Computed values

A surface Mo atom (bonded to 10 Mo, and to Ta and Cl of the adsorbate; level with the adsorbate-free surface's top heavy atom; one of 2 alike) beside the adsorbed product of the step TaCl5 → TaCl4* + Cl* on Mo(110) (clean surface) (0.89 nm⁻² coverage) was studied in r2SCAN on r2SCAN+rVV10 geometries (remark: the product may have lower forms), where its initial-state Bader charge of Mo (no core hole) equals 0.08 e and its Q_Bader of Mo (final state, incl. core-hole charge) equals -0.39 e.
Within r2SCAN+rVV10, Se on S's site in free-standing monolayer 1T-HfS2 (remark: such values missed their lab check) is found to have a (0/+2) CTL above the VBM of -0.55 eV, a (0/+2) CTL below the CBM of 2.17 eV and a vacuum-aligned ε(+2/0) of -7.25 eV.
Within r2SCAN with semicore states, an O atom (bonded to 2 In, 1 Ga and 1 Zn at 1.87 to 2.37 Å) in a-InGaZnO (In:Ga:Zn = 2:2:1) (defect-free, melt-quenched sample 8) (remark: such values missed their lab check; a learned potential made the glass) is found to have an electric quadrupole coupling constant C_Q of the O-17 nucleus of 1.43 MHz.
Within ωB97M-V//ωB97X-D3(BJ), the gas-phase dissociative ionization e⁻ + Ru(MeCp)(dmpd) → Ru(dmpd) + MeCp⁺ + 2 e⁻ (dmpd: 2,4-dimethylpentadienyl) (remark: not checked against measurements; a ground state's spin is unsure) is found to have a 0 K thermochemical limit for the reaction of 13.34 eV.
Si on Ga's site next to a vacancy of Ga in beta-Ga2O3 in C2/m (charge -1, spin 1/2, on the Ga site with 4 O at a mean 1.84 Å and the Ga site with 4 O at a mean 1.84 Å, about Cs symmetry, nucleus: Ga with 6 O at 1.91 to 2.12 Å, 2.01 Å from the atom with the most spin) was studied in HSE06 hybrid DFT (remark: this charge is never the stable one; the isotropic part lacks core polarization), where its smallest-magnitude principal value of the ⁶⁹Ga hyperfine tensor equals -77.9 MHz, its ⁶⁹Ga A-tensor eigenvalue of intermediate magnitude equals -79.6 MHz and its ⁶⁹Ga principal hyperfine coupling constant (largest in magnitude) equals -80.6 MHz.
HfNiGa in P6̄2m (r2SCAN-relaxed structure) was studied in LAK + Boltzmann transport with a constant mean free path (remark: the same calculation in r2SCAN missed its lab check; may not be converged; so anisotropic that a polycrystal's value can lie far from the mean; numerically unsure, as it hardly conducts in one direction), where its initial slope dρ_H/dB of the ordinary Hall resistivity for B ∥ a at 295 K (negative if electron-like) equals 1.15 ×10⁻¹⁰ m³/C, its low-field ordinary RH (295 K, H ∥ c) equals 92.1 ×10⁻¹⁰ m³/C and its direction-averaged ordinary low-field Hall coefficient RH at 295 K (negative for electrons) equals 31.5 ×10⁻¹⁰ m³/C.
Within r2SCAN on r2SCAN+rVV10 geometries, a Hf atom (in H7HfIN3Si; bonded to 3 N, and to 4 N of the surface) of the adsorbed product of the step Hf-N-H* + SiH2I2 → Hf-N-SiH2I* + HI (earlier: HfCl4 binds at N-H and loses Cl as HCl, then NH3 replaces the grafted group's Cl with NH2, releasing HCl (three times)) on β-Si3N4(0001) with 6.0 NH2 and 6.0 NH per nm² (coverage 0.67 per nm²) (remark: the product may have lower forms) is found to have an initial-state Bader charge of Hf (no core hole) of 2.51 e, a Q_Bader of Hf (final state, incl. core-hole charge) of 2.55 e and an adsorbate Bader electron gain in the core-hole state (overstates charge transfer) of 0.46.
Within r2SCAN+rVV10//rev-vdW-DF2, *CH₃CH(CH₃)NCHCNC(CH₃)CH₃ + *O → *CH₃CH(CH₃)NCHCNC(CH₂)CH₃ + *OH on Ni(111) (remark: the same calculation in rev-vdW-DF2 missed its lab check; its magnetic state may differ from rev-vdW-DF2's) is found to have an energy barrier measured from the isolated adsorbed reactants of 0.76 eV.
Within ωB97M-V//ωB97X-D3(BJ), the gas-phase dissociative ionization e⁻ + Ru(chd) → Ru⁺ + chd + 2 e⁻ (chd: 1,3-cyclohexadiene) (remark: not checked against measurements; unsure, as CCSD(T) disagrees; an atom's spin-orbit lowering may be too small) is found to have a 0 K thermochemical limit for the reaction of 9.14 eV.
The reaction Si-C + NH3 → Si-NH2 + H-C of one molecule with one Si-C bond in amorphous SiOCN with 11 at.% H (Si₄₀O₄₀N₁₈C₁₀H₁₄ model) (at one 1.89 Å bond picked for a low transition state, with the attacked Si bonded to 2 O, 1 N and 1 C, and the leaving C to 2 H and 2 Si at angles of 101°, 111° and 118° to the bond) was studied in r2SCAN+rVV10 (remark: this method missed its lab check on reaction energies; the glass is a bond-switching model), where its G(products) − G(reactants) at 25 °C with each gas at 1 bar equals -0.47 eV, its G(products) − G(reactants) at 400 °C with each gas at 1 bar equals 0.13 eV and its G(products) − G(reactants) at 900 °C with each gas at 1 bar equals 0.89 eV.
P at the Se site of monolayer SnSe in its puckered, phosphorene-type phase (free-standing) was studied in r2SCAN+rVV10 with spin–orbit coupling (remark: depends on the cell's size; such values missed their lab check), where its (0/+1) CTL above the VBM equals -0.14 eV, its (0/+1) CTL below the CBM equals 1.44 eV and its vacuum-aligned ε(+1/0) equals -4.79 eV.
The reaction TiCl4 → TiCl3* + Cl* at a full inhibitor layer of acetic acid (bound by AcOH → C2H3O2* + ½ H2; 5.6 per nm²), less one molecule per cell, on bare TiN(100) slab (1.78 nm² surface unit cell, gas-phase pressure of 10 Pa) was studied in transition-state theory on rev-vdW-DF2//r2SCAN+rVV10 (remark: not checked against measurements; from a constrained structure, not a true saddle; the product can fall back, so it assumes a further step that takes 1 s; with estimated vibrations), where its log10 of net reaction events per site per second at 150 °C, disregarding competing reactions equals -4.6, its log10 of net reaction events per site per second at 250 °C, disregarding competing reactions equals -5.0 and its log10 of net reaction events per site per second at 350 °C, disregarding competing reactions equals -6.3.
Within rev-vdW-DF2, substitutional Ti on the Rh site 3.3 Å below the Si-terminated (011) surface of MnP-type RhSi (indices refer to a cell with b < a < c) (remark: this method missed its lab check on pure metals) is found to have a Ti-for-Rh substitution energy vs. solid titanium and rhodium of 0.80 eV.
Within scalar-relativistic r2SCAN, the isolated neutral Sc–Pt diatomic system (sign convention: + for a positive Pt end, state: lowest found) is found to have a dipole moment at a separation of 0.3 Å of -0.05 D, a dipole moment at a separation of 0.35 Å of 0.37 D, a dipole moment at a separation of 0.4 Å of 0.85 D, a dipole moment at a separation of 0.45 Å of -2.31 D, a dipole moment at a separation of 0.5 Å of -1.99 D and a dipole moment at a separation of 0.6 Å of -1.67 D.
adsorbed Ti(C₆H₆)₂ on Al-terminated Al₃Ti(110) was studied in r2SCAN+rVV10//rev-vdW-DF2 (remark: the same calculation in rev-vdW-DF2 missed its lab check on binding energies), where its Gibbs adsorption energy within the harmonic approximation at 200 °C and 10 Pa equals 0.52 eV, its Gibbs adsorption energy within the harmonic approximation at 300 °C and 10 Pa equals 0.77 eV and its Gibbs adsorption energy within the harmonic approximation at 400 °C and 10 Pa equals 1.03 eV.
Within r2SCAN+rVV10, an F atom (in F4W; bonded to W; one of 2 alike) of reacted WF6 (split into F4W (on Si and Ti), F (on Si and Ti) and F (on Ti)) on bare, unpassivated (001) surface of the C54 polymorph of TiSi₂ (0.64 nm⁻² coverage) (remark: the thin slab distorts; the surface is metastable, as it has a lower form; other products may be lower) is found to have a r(F-W) of 1.88 angstrom and a height relative to the topmost heavy atom of the surface before adsorption of 2.7 angstrom.
Within LC-ωPBE-D3(BJ)/SMD//B3LYP-D4, B–O bond scission by H₂SO₄(aq) in the B(OH)₂-OSi(OH)₃ cluster model of borosilicate glass (with 3 extra waters treated explicitly, 1 mol L⁻¹ preassembled etchant, via an associative path other than the lowest path identified) (remark: this method missed its lab check) is found to have a ΔG‡ at 25 °C (maximum rise in G from the reactants or any prior minimum) of 65.2 kJ/mol.
Zn-Mo co-doped wurtzite GaN with 12.5% Zn and 4.17% Mo on the cation sites (single-domain, fully relaxed Ga₄₀Zn₆Mo₂N₄₈ supercell, one special quasi-random structure) was studied in HSE06 hybrid DFT (remark: the same calculation in r2SCAN+rVV10 missed its lab check), where its piezoelectric strain constant d33 equals 2.8 pm/V, its piezoelectric strain constant d31 equals -1.4 pm/V, its piezoelectric strain constant d15 equals -2.5 pm/V and its piezoelectric strain coefficient d33,f of a laterally clamped film, along c equals 2.05 pm/V.
Within r2SCAN+rVV10, AlMe2Cl adsorbed on bare Si(111), with adatoms and rest atoms (2×2) (coverage 0.65 × 10¹⁴ cm⁻², molecular state) (remark: partly dissociated, with a bond stretched by over 18%; at best metastable, as a reacted form is lower in r2SCAN+rVV10) is found to have a substrate deformation energy E_def,sub of 0.35 eV, a deformation energy of the adsorbate of 1.69 eV, an adsorbate-slab interaction energy, excluding deformation energies of -3.57 eV and a nonlocal dispersion contribution to the adsorption energy of -0.29 eV.
Within ωB97M-V//ωB97X-D3(BJ), gaseous GaCl(OEt)⁺ (cation of: chloro(ethoxo)gallium) is found to have a 2S+1 (ground state) of 1.
Within r2SCAN+rVV10, the ligand transfer F* + HCOOH → HCOO* + HF, which hands HCOO to a top Hf atom (originally bonded to 5 F and 3 O) on fluorinated m-HfO₂(1̄11), F areal density 18.3 × 10¹⁴ cm⁻² (1.31 nm^2 surface supercell) (remark: the starting site has a lower form; the surface is metastable, as it has a lower form) is found to have a ZPE correction to E_ads before reaction of 0.07 eV.
the breaking of the Si-Ge bond in a cluster model of SiGe, SiH(GeH₃)(OH)-GeH₃, on reaction with HF in the aqueous phase (3 added explicit waters, c(etchant) = 1 mol/L, along the associative path) was studied in ωB97M-V/SMD//B3LYP-D4 (remark: this method missed its lab check), where its ΔG(separated reactants → reactant complex) at 25 °C equals 16.3 kJ/mol, its free energy of activation from the separated reactants to the first transition state at 25 °C (Si–F bond formation with 2 hydrogen transfers) equals 55.6 kJ/mol, its ΔG of the first intermediate (adduct) vs. separated reactants at 25 °C equals 53.7 kJ/mol, its Gibbs free energy of TS2 (Si–Ge bond cleavage) relative to the separated reactants at 25 °C equals 64.8 kJ/mol, its Gibbs free energy change at 25 °C from the separated reactants to the second intermediate, with the bond broken and a new group bonded to the central atom equals 52.8 kJ/mol and its G(product complex) − G(separated reactants) at 25 °C equals -82.6 kJ/mol.
the fcc Rh(111) / 12.4 F atoms per nm² / fcc Rh(111) junction (listed from the bottom up, close-packed rows parallel, the two leads twinned) was studied in LAK + Landauer transport (remark: the same calculation in r2SCAN missed its lab check on sharp joins of pure metals; an idealized interface), where its resistance-area product equals 1.09 fΩ m², its mean electron reflection probability equals 70.7 % and its Landauer conductance per unit area equals 0.6489 ×10¹⁵ S/m².
Na on Ga's site at the threading mixed (a+c) dislocation in GaN (gallium nitride) in P6₃mc (slip vector 1/3⟨11-23⟩, slip plane (11̄00), line sense [0001], minimum-energy core found, single defect in a cell 10.4 Å long along the line) was studied in r2SCAN meta-GGA, where its shortest interatomic distance to Na at the core in charge state 0 equals 2.22 angstrom, its Löwdin atomic charge of Na at the dislocation core (defect charge state 0) equals 0.84 e, its core-centre distance of the minimum-energy site, charge 0 equals 3.7 angstrom and its excess Voronoi volume of its most stable site in the clean dislocation core, for charge state 0 equals 8.5 %.